DFT results

Q: What does DFT (r2SCAN) give for CdS<sub>2</sub>Sn [R-3m, #166]?
A: The volume is 22.4 Å³ per atom.

Task: estimate the hybrid DFT (HSE06) result for ordered Al<sub>0.6</sub>Ga<sub>0.4</sub>Sb<sub>0.4</sub>As<sub>0.6</sub> [Cm, #8] (-1% biaxial strain in the (001) plane).
Answer: volume 24.9 Å³ per atom